With PBEsol, quasi-harmonic to first order, we obtain for Zn5Al [Cmmm, orthorhombic] a mean linear thermal expansion at 300 K by PBEsol of 27.6 10⁻⁶/K and a mean Grüneisen parameter at 300 K by PBEsol of 2.52.